Simulation summary

We ran transition-state theory on RPBE//r²SCAN+rVV10 on the etch step (*NH)2(*O)SiF + HF(g) + H2O(g) → (*NH)2SiF2 + *OH + H2O(g) (HF breaking the Si-O back bond, with H2O as the proton's relay; NH in place of two of the site's O neighbours) on low-cristobalite SiO2(101) carrying 4.9 single silanol (≡Si–OH) sites per nm² (1.63 nm² surface cell) (remark: r2SCAN+rVV10 missed its lab check on barriers; a lower path may exist) and found that its log10 of the rate constant in s⁻¹ for passage from the adsorbed state through the TS at 25 °C is -28.4, its log10 of the rate constant in s⁻¹ for passage from the adsorbed state through the TS at 250 °C is -11.5 and its log10 of the rate constant in s⁻¹ for passage from the adsorbed state through the TS at 600 °C is -2.6.
When the reaction CH3* + H* → CH4(g) (recombinative desorption) at an adatom and the nearest rest atom (Ge-CH3 and Ge-H) on otherwise bare Ge(111) (2×2) adatom surface (1.66 nm² surface cell) is calculated with transition-state theory on rev-vdW-DF2//r²SCAN+rVV10 (remark: r2SCAN+rVV10 missed its lab check on barriers), the log₁₀ of the first-order rate constant for barrier crossing at 300 °C, in s⁻¹ is -3.7, the log₁₀ of the first-order rate constant for barrier crossing at 400 °C, in s⁻¹ is -1.2 and the log₁₀ of the first-order rate constant for barrier crossing at 500 °C, in s⁻¹ is 0.7.
When the etch step (*Si)2(*SiH)Si(NH2) + HF(g) + H2O(g) → (*Si)2SiF(NH2) + *SiH2 + H2O(g) (HF breaking the Si-Si dimer bond, with H2O as the proton's relay) on Si(100)-(2×1), with one NH2 and one H on each dimer, and every NH2 on the same side of the row (1.18 nm² cell) is calculated with transition-state theory on HSE06-D3(BJ)//r²SCAN+rVV10 with a ωB97M-V cluster correction (remark: r2SCAN+rVV10 missed its lab check on barriers), the log10 of the rate constant in s⁻¹ for passage from the adsorbed state through the TS at 25 °C is -22.9, the log10 of the rate constant in s⁻¹ for passage from the adsorbed state through the TS at 250 °C is -7.5 and the log10 of the rate constant in s⁻¹ for passage from the adsorbed state through the TS at 600 °C is 0.8.